Simulation summary

formula  space group  functional  computed Eg [eV]
BiSn₈Mg₈Sb₁₅  C2  HSEsol  0.96